Formula; Symmetry; Theory; G [GPa]; Young's modulus E [GPa]
Mg₁₁Mo₁₂O₄₈; P1̄; r2SCAN+U; 34; 84